Simulation summary

According to optB88-vdW, a Nb substitutional on Ta (Nb_{Ta}) in TaRuPd2 in No. 123 (1 of 8 replaced) (remark: doubtful: it includes the strain energy of another functional's geometry) has a substitution energy of 0.23 eV.